Q: What does HSE06 on r2SCAN geometries give for a Zn atom (bonded to 4 O; 3.73 Å from the defect) at an O vacancy holding one H (charge +1; as H on metal; the missing O was bonded to 2 In and 2 Ga; nearest metals Ga at 1.9 Å, In at 2.2 Å, Ga at 2.6 Å, In at 2.8 Å and In at 3.5 Å) in amorphous phase of InGaZnO4 (270 K/ps quench) (remark: such values missed their lab check; a learned potential made the glass; the sign means little, as η is near 1)?
A: The ⁶⁷Zn NMR quadrupolar coupling parameter C_Q is -13.5 MHz.

Task: estimate the HSE06-D3(BJ)//r2SCAN+rVV10 with a ωB97M-V cluster correction result for the etch step (*O)SiF3 + COF2(g) → *OCOF + SiF4(g) (COF2 breaking the last Si-O back bond; once the site has reacted with 2 HF) on (101)-oriented α-cristobalite SiO2 with 4.9 single surface silanol groups per square nanometer (simulation cell of 1.63 nm²) (remark: not checked against measurements).
Answer: initial-state adsorption energy Ead (negative for binding) -0.31 eV, net energy change from isolated reactants to isolated products -0.22 eV, ΔE (separated reactants → adsorbed products) -0.47 eV and desorption energy of the gas-phase product 0.25 eV